First-principles data

Q: What does ωB97X-D3(BJ) give for the pre-reaction complex of the gas-phase insertion TaBr5 + SiCl2 → Ta(SiBrCl2)Br4 (singlet)?
A: The Ta–Br separation for the bond that undergoes scission in the reaction is 2.48 Å, the Mayer bond order (MBO) of the Ta–Br bond cleaved during the reaction is 1.10, the r(Ta–Si) for the bond made in the reaction is 2.68 Å, the bond order (Mayer) of the Ta–Si bond formed on going from reactants to products is 0.67, the r(Si–Br) for the bond made in the reaction is 3.34 Å and the bond order (Mayer) of the Si–Br bond formed on going from reactants to products is 0.03.

Q: What does ωB97X-D3(BJ) give for the gas-phase ligand-exchange reaction TaBr5 + SiCl4 → TaBr4Cl + SiBrCl3?
A: The internuclear separation of the reacting Ta–Br bond in the first reactant is 2.46 Å, the Mayer bond order of the reacting Ta-Br bond in the first reactant is 1.15, the Hirshfeld partial charge on the Ta atom of the first reactant is 0.48 e, the separation between the Si and Cl atoms of the second reactant's reacting bond is 2.02 Å, the MBO of the reacting Si–Cl bond in reactant 2 is 1.25 and the Hirshfeld charge of the silicon atom in the second reactant is 0.34 e.

Q: What does ωB97X-D3(BJ) give for the transition state for the gas-phase protolysis reaction TaBr5 + HCOOH → Ta(HCOO)Br4 + HBr (singlet path)?
A: The Ta-Br distance (breaking bond) is 2.90 Å, the Mayer bond order of the scissile tantalum–bromine bond is 0.38, the H-O distance (breaking bond) is 3.88 Å, the Mayer bond order of the scissile hydrogen–oxygen bond is 0.00, the Ta-O distance (forming bond) is 1.90 Å and the Mayer's bond order for the nascent tantalum-oxygen bond is 1.06.

Task: estimate the ωB97X-D3(BJ) result for the gas-phase ligand-exchange reaction TaBr5 + Al(C2H5)3 → Ta(C2H5)Br4 + Al(C2H5)2Br.
Answer: internuclear separation of the reacting Ta–Br bond in the first reactant 2.46 Å, Mayer bond order of the reacting Ta-Br bond in the first reactant 1.15, Hirshfeld partial charge on the Ta atom of the first reactant 0.48 e, separation between the Al and C atoms of the second reactant's reacting bond 1.96 Å, MBO of the reacting Al–C bond in reactant 2 1.03 and Hirshfeld charge of the aluminum atom in the second reactant 0.57 e

Q: What does ωB97X-D3(BJ) give for the transition state of the gas-phase silylation TaBr5 + SiH4 → Ta(SiH3)Br4 + HBr (singlet path)?
A: The Ta-Br distance (breaking bond) is 3.07 Å, the Mayer bond order of the scissile tantalum–bromine bond is 0.35, the H-Si distance (breaking bond) is 2.12 Å, the Mayer bond order of the scissile hydrogen–silicon bond is 0.06, the Ta-Si distance (forming bond) is 2.67 Å and the Mayer's bond order for the nascent tantalum-silicon bond is 0.91.

Task: estimate the ωB97X-D3(BJ) result for the gas-phase ligand-exchange reaction TaBr5 + AlH3 → TaHBr4 + AlH2Br.
Answer: internuclear separation of the reacting Ta–Br bond in the first reactant 2.46 Å, Mayer bond order of the reacting Ta-Br bond in the first reactant 1.15, Hirshfeld partial charge on the Ta atom of the first reactant 0.48 e, separation between the Al and H atoms of the second reactant's reacting bond 1.59 Å, MBO of the reacting Al–H bond in reactant 2 0.95 and Hirshfeld charge of the aluminum atom in the second reactant 0.49 e

Task: estimate the ωB97X-D3(BJ) result for the gas-phase insertion reaction of SiCl2 with TaBr5 giving Ta(SiBrCl2)Br4.
Answer: internuclear separation of the reacting Ta–Br bond in the first reactant 2.46 Å, Mayer bond order of the reacting Ta-Br bond in the first reactant 1.15 and Hirshfeld partial charge on the Ta atom of the first reactant 0.48 e

Task: estimate the ωB97X-D3(BJ) result for the product complex (PC) for the ligand exchange TaBr5(g) + Al(CH3)3(g) → Ta(CH3)Br4(g) + Al(CH3)2Br(g) (singlet).
Answer: Ta–Br separation for the bond that undergoes scission in the reaction 2.74 Å, Mayer bond order (MBO) of the Ta–Br bond cleaved during the reaction 0.54, Al–C separation for the bond that undergoes scission in the reaction 5.26 Å, Mayer bond order (MBO) of the Al–C bond cleaved during the reaction 0.00, r(Ta–C) for the bond made in the reaction 2.13 Å and bond order (Mayer) of the Ta–C bond formed on going from reactants to products 1.18